Calculated properties

We ran DFT-LDA on SrPbF6 (strontium hexafluoroplumbate(IV)) (space group Fm-3m) (remark: doubtful) and found that its orientationally averaged effective hole mass (harmonic average) is 6.175 m_e. When V3Al4 (space group Immm) is calculated with DFT (PBEsol), the frequency of the lowest Γ-point optical mode (negative values denote imaginary frequencies) is -122.6 1/cm. When Au2AgNiIn2 (space group C2) (+1% biaxial strain in the (010) plane) is calculated with DFT (r2SCAN), the density of states within about 0.2 eV of the Fermi energy is 0.405 states/eV per atom, the strain energy per atom is 1.216 meV/atom and the mean in-plane stress (negative in compression) is 1.000 GPa. We ran DFT-LDA on ordered Ga0.5Al0.5P (space group P3m1) (under uniaxial strain of +2% in the [11-20] direction) and found that its V/N is 20.3 Å3/atom.